First-principles data

When a sheet of Sb3AsS6 (space group P21/m) (1 layer) is calculated with SevenNet-l3i5+D3(BJ) (machine-learned potential), the formation energy is -0.23 eV per atom. When La₆AlLuO₂ (space group Pmma) is calculated with r²SCAN, the formation energy is -1.33 eV per atom. We ran r²SCAN on Fe4CoGa (space group P4/mmm) and found that its formation energy is -0.08 eV per atom. We ran HSE on Rb6TeSe5 (space group P31m) and found that its formation energy is -1.02 eV per atom. We ran r²SCAN on AlCu₂Ca (space group P6₃/mmc) and found that its formation energy is -0.28 eV per atom. We ran GGA-PBEsol on Y₅La₃O₁₂ (space group Pm) and found that its formation energy is -3.50 eV per atom. When Nb₂LaO₆ (space group C2/m) is calculated with r²SCAN, the formation energy is -3.14 eV per atom. When RhNaS₂ (space group P3̄m1) is calculated with HSE (remark: doubtful: it includes the strain energy of another functional's geometry), the formation energy is -0.98 eV per atom. When Sn₂SrRb₂S₄ (space group C2/m) is calculated with r²SCAN, the formation energy is -1.26 eV per atom. We ran r2SCAN+SOC on Rb₃CsTe₂Cl₈Br₄ (space group P4̄m2) and found that its formation energy is -1.43 eV per atom. We ran DFT-LDA on a 2D slab of ordered WSe₁.₅Te₀.₅ (space group Pm) (number of layers: 1) (remark: doubtful: it includes the strain energy of another functional's geometry) and found that its formation energy is -0.29 eV per atom. We ran r²SCAN on HfPdSi (space group P21/m) and found that its formation energy is -0.98 eV per atom. We ran HSE on In₃Sr₂ (space group Fdd2) (remark: doubtful: it includes the strain energy of another functional's geometry) and found that its formation energy is -0.47 eV per atom. We ran PET-OMAD-S+D3(BJ) (machine-learned potential) on ordered In₀.₅Ga₀.₅S (space group P6₃mc) and found that its formation energy is -0.63 eV per atom. We ran WC on Sr₄Ba₂N₃H₃ (space group C2/m) (remark: doubtful: it includes the strain energy of another functional's geometry) and found that its formation energy is -0.66 eV per atom. When ordered In₀.₄Al₀.₆As (space group Cm) is calculated with GGA-PBEsol, the formation energy is -0.33 eV per atom.